Calculated properties

Q: What does DFT-r2SCAN give for Ag4In3Sb4Sn (space group Pm)?
A: The enthalpy of mixing ΔH_mix from the Ima2 end members AgInSb and AgSnSb is -4.363 meV atom⁻¹.

Task: estimate the optB88-vdW result for Ag4InSb4Sn3 (space group Pm) (remark: doubtful: it includes the strain energy of another functional's geometry).
Answer: enthalpy of mixing ΔH_mix from the Ima2 end members AgInSb and AgSnSb 0.295 meV atom⁻¹